crystal	space group	system	functional	remark	result
Ni<sub>5</sub>GaSe<sub>2</sub>	-	nanosheet	GGA-PBEsol	-	vacuum work function 4.72 eV
Cu<sub>4</sub>Zn<sub>4</sub>Al	I4/mmm, tetragonal	-	PET-MAD-S 1.6 (machine-learned potential)	without LO-TO splitting	maximum zone-center phonon frequency (no LO-TO splitting) 287 cm^-1
Ir<sub>3</sub>Ni	Pmmm, orthorhombic	(110) slab, 8.7 Å slab	HSEsol	-	density of states within about 0.2 eV of the Fermi energy 0.750 states/eV per atom
HfTi<sub>2</sub>Sb	Cmcm, orthorhombic	(001) slab, 5.9 Å slab	GGA-PBEsol	-	density of states within about 0.2 eV of the Fermi energy 1.621 states/eV per atom
Cd<sub>4</sub>ZnS<sub>4</sub>Se	Imm2, orthorhombic	(010) slab, 6.1 Å slab	HSE03+SOC	-	ionization potential (IP) 6.05 eV
Fe<sub>2</sub>PdNi<sub>6</sub>	C2/m, monoclinic	(001) slab, 14.3 Å slab	DFT-LDA	-	density of states within about 0.2 eV of the Fermi energy 1.268 states/eV per atom; spin polarization around the Fermi energy -71.26 %; highest spin magnetic moment among all atomic sites 2.846 μ_B
CsMnBr<sub>3</sub>	P6<sub>3</sub>/mmc, hexagonal	(10-10) slab, 19.6 Å slab	r²SCAN	not the ground state	ionization potential (IP) 5.02 eV
MgAg8Sn2	C2/m	(110) surface, 7.9 Å film	vdW-DF2	-	density of states within about 0.2 eV of the Fermi energy 0.447 states/eV per atom
NbSiSe	P4/nmm, tetragonal	neutral niobium vacancy, 48-atom supercell	r2SCAN+D3(BJ)	-	average outward breathing displacement of the defect's nearest neighbours -0.021 Å; greatest distance moved by any host atom 0.106 Å
Rb<sub>3</sub>BAs<sub>2</sub>	C2/c, monoclinic	substitutional gallium on the boron site, 25% Ga doping	DD-RSH-CAM+SOC	doubtful: differences from other cells or methods may come from unequal k-meshes, smearings or other settings	theoretical largest eigenvalue gap in the neighborhood of the Fermi level 2.514 eV; theoretical E<sub>LUMO</sub> − E<sub>HOMO</sub> 2.514 eV
Sr3RhN3	P63/m	neutral N vacancy, 28-atom cell	r²SCAN	-	average outward breathing displacement of the defect's nearest neighbours 0.093 Å; greatest distance moved by any host atom 0.167 Å
LaAu<sub>2</sub>GaSn	P4/nmm, tetragonal	(100) slab, 6.8 Å slab	HISS+SOC	-	density of states within about 0.2 eV of the Fermi energy 0.500 states/eV per atom
Ge<sub>2</sub>Bi<sub>2</sub>STe<sub>4</sub>	R3m, rhombohedral	-	r2SCAN+rVV10	-	length of lattice vector a 4.186 Å; unit-cell edge length c 53.15 Å
Ta<sub>5</sub>W<sub>4</sub>Pt	P4/mmm, tetragonal	-	DFT-LDA	-	density of states within about 0.2 eV of the Fermi energy 0.698 states/eV per atom
Ni3In	Pm-3m	(311) surface, 4.4 Å film	r²SCAN	-	density of states within about 0.2 eV of the Fermi energy 1.044 states/eV per atom; spin polarization around the Fermi energy -51.80 %; highest spin magnetic moment among all atomic sites 0.737 μ_B
Rh2WO6	P42/mnm	V substituting for W, 1 in 4	GGA-PBEsol	-	substitution energy -0.19 eV